Simulation summary

At the r2SCAN level, the molecular N2 interstitial defect in low-density a-InGaZnO4 (4.75 g/cc) (charge 0, as an N2 molecule, with N bonded to no metal, and N bonded to Zn at 2.37 Å) (remark: a learned potential made the glass) shows a r(N–N) of 1.092 Å, a highest defect-mode frequency in the harmonic, fixed-host approximation of 2421 cm^-1 and an avg. Bader charge per atom of that N of 0.00 e. According to r2SCAN, interstitial N2 in amorphous In-Ga-O (In:Ga = 1:1) (charge 0, as an N2 molecule, with N bonded to In at 2.44 Å, and N bonded to In at 2.47 Å) (remark: a learned potential made the glass) has a r(N–N) of 1.095 Å, a highest defect-mode frequency in the harmonic, fixed-host approximation of 2360 cm^-1 and an avg. Bader charge per atom of that N of -0.07 e.